DFT results

harmonic transition-state theory on RPBE//rev-vdW-DF2 run on O2* splitting into 2 O* on Rh(111) precovered with 2.5 Me-amd per nm², 1.57 nm² cell, Me-amd: N,N'-dimethylacetamidinate finished: log10 of the forward rate constant in s⁻¹ (200 °C) = 11.9, log10 of the forward rate constant in s⁻¹ (300 °C) = 12.1, log10 of the forward rate constant in s⁻¹ (400 °C) = 12.2, log10 of the backward rate constant in s⁻¹ (300 °C, per site at unit coverages) = -8.6
harmonic transition-state theory on rev-vdW-DF2 run on the reaction CH3O* → CH3* + O* on Al-terminated D023-ZrAl3(110) (remark: this method missed its lab check on barriers) finished: log10 of the forward rate constant in s⁻¹ (200 °C) = 0.2, log10 of the forward rate constant in s⁻¹ (300 °C) = 2.6, log10 of the forward rate constant in s⁻¹ (400 °C) = 4.4, log10 of the backward rate constant in s⁻¹ (300 °C, per site at unit coverages) = -6.8
harmonic transition-state theory on optB88-vdW//rev-vdW-DF2 run on decomposition of surface-bound SiCl4 to surface-bound SiCl3 and Cl on Si-terminated PtSi(011) (b < a < c) bearing an Pt precoverage of 10.1 per nm², in-plane cell area 1.58 nm² (remark: the same calculation in rev-vdW-DF2 missed its lab check on clean surfaces' barriers) finished: log10 of the forward rate constant in s⁻¹ (200 °C) = 9.3, log10 of the forward rate constant in s⁻¹ (300 °C) = 9.8, log10 of the forward rate constant in s⁻¹ (400 °C) = 10.1, log10 of the reaction probability per collision from the gas (300 °C) = -0.3
harmonic transition-state theory on rev-vdW-DF2 run on reaction ScCp2Cl* → ScCpCl* + (Cp)* on Al/Sc-terminated Al3Sc(111) precovered with 2.5 (Cp) per nm², in-plane cell area 2.03 nm² (remark: this method missed its lab check on clean surfaces' barriers; an adsorbed state may be short-lived; the path may rise further; a lower path may have been missed; only an estimate, as no saddle converged; may be too fast, as any rise to the separated fragments isn't counted; DFT didn't follow the whole path) finished: log10 of the forward rate constant in s⁻¹ (200 °C) = -0.6, log10 of the forward rate constant in s⁻¹ (300 °C) = 1.8, log10 of the forward rate constant in s⁻¹ (400 °C) = 3.5
harmonic transition-state theory on RPBE//rev-vdW-DF2 run on reaction Ru(hfac)2(CO)2* → Ru(hfac)2(CO)* + CO* on Ru(0001) precovered with 0.6 hfac per nm², 1.59 nm² cell, hfac: hexafluoroacetylacetonate (remark: an adsorbed state may be short-lived; may be too fast, as any rise to the separated fragments isn't counted; the reactant is unbound in this method, so this means little) finished: log10 of the forward rate constant in s⁻¹ (200 °C) = 13.0, log10 of the forward rate constant in s⁻¹ (300 °C) = 13.1, log10 of the forward rate constant in s⁻¹ (400 °C) = 13.1
harmonic transition-state theory on optB88-vdW//rev-vdW-DF2 run on surface reaction N2O_ads → NO_ads + N_ads on Ir(111) with 7.8 × 10¹⁴ cm⁻² of preadsorbed Cl, in-plane cell area 1.03 nm² (remark: the same calculation in rev-vdW-DF2 missed its lab check on clean surfaces' barriers; the search may have missed a lower arrangement of the layer; an earlier saddle may be higher) finished: log10 of the forward rate constant in s⁻¹ (200 °C) = 0.5, log10 of the forward rate constant in s⁻¹ (300 °C) = 2.2, log10 of the forward rate constant in s⁻¹ (400 °C) = 3.4, log10 of the reaction probability per collision from the gas (300 °C, if the layer doesn't block it) = -10.2
harmonic transition-state theory on optB88-vdW//rev-vdW-DF2 run on the reaction Hf(CH3OH)(MeCp)2N* → Hf(MeCp)2N* + CH3OH* on Hf/N-terminated HfN(100) (remark: the same calculation in rev-vdW-DF2 missed its lab check on barriers) finished: log10 of the forward rate constant in s⁻¹ (200 °C) = 11.7, log10 of the forward rate constant in s⁻¹ (300 °C) = 11.8, log10 of the forward rate constant in s⁻¹ (400 °C) = 11.8
harmonic transition-state theory on optB88-vdW//rev-vdW-DF2 run on CCHCC* → CCHC* + C* over the Si-terminated HfSi(210) surface, axes b < c < a (remark: the same calculation in rev-vdW-DF2 missed its lab check on barriers) finished: log10 of the forward rate constant in s⁻¹ (200 °C) = 0.1, log10 of the forward rate constant in s⁻¹ (300 °C) = 2.4, log10 of the forward rate constant in s⁻¹ (400 °C) = 4.0
harmonic transition-state theory on RPBE//rev-vdW-DF2 run on fragmentation of surface-bound Co(CH2CHCH2)(CO)3 into Co(CH2CHCH2)(CO)2 and CO adsorbates on Si-terminated CoSi2(111) after preadsorption of 8.1 × 10¹⁴ H atoms/cm², in-plane cell area 1.49 nm² (remark: the layer has a lower arrangement that the search missed; may be too fast, as any rise to the separated fragments isn't counted; the reactant is unbound in this method, so this means little) finished: log10 of the forward rate constant in s⁻¹ (200 °C) = 10.5, log10 of the forward rate constant in s⁻¹ (300 °C) = 10.9, log10 of the forward rate constant in s⁻¹ (400 °C) = 11.2
harmonic transition-state theory on RPBE//rev-vdW-DF2 run on elementary step SiHCl3* → SiCl3* + H* on NiSi(111) (Ni/Si termination, CO precoverage 8.6 nm⁻²), in-plane cell area 1.16 nm² (remark: the surface itself rearranges; may be too fast, as any rise to the separated fragments isn't counted; the reactant is unbound in this method, so this means little) finished: log10 of the forward rate constant in s⁻¹ (200 °C) = -18.8, log10 of the forward rate constant in s⁻¹ (300 °C) = -13.5, log10 of the forward rate constant in s⁻¹ (400 °C) = -9.8
harmonic transition-state theory on RPBE//rev-vdW-DF2 run on the reaction CHOH* → COH* + H* on Mo/Si-terminated tetragonal MoSi2(110) finished: log10 of the forward rate constant in s⁻¹ (200 °C) = 12.0, log10 of the forward rate constant in s⁻¹ (300 °C) = 12.3, log10 of the forward rate constant in s⁻¹ (400 °C) = 12.5, log10 of the backward rate constant in s⁻¹ (300 °C, per site at unit coverages) = 6.4
harmonic transition-state theory on r2SCAN+rVV10//rev-vdW-DF2 run on reaction Ni(tmeda)* → Ni(CH3N(CH3)CH2CHN(CH3)CH3)* + H* on Al-terminated NiAl(100), tmeda: tetramethylethylenediamine (remark: the same calculation in rev-vdW-DF2 missed its lab check on barriers; the barrier may be too low, as DFT didn't follow the whole path) finished: log10 of the forward rate constant in s⁻¹ (200 °C) = 3.6, log10 of the forward rate constant in s⁻¹ (300 °C) = 5.3, log10 of the forward rate constant in s⁻¹ (400 °C) = 6.6, log10 of the backward rate constant in s⁻¹ (300 °C, per site at unit coverages) = -0.4